PET-MAD-S 1.6 (machine-learned potential) run on WMoO₆ (P2₁), biaxially strained by +0.8% in the (001) plane finished: volume per atom = 13.8 A^3/atom
r2SCAN+SOC run on ZrNbC2 (R-3m) finished: volume per atom = 12.1 A^3/atom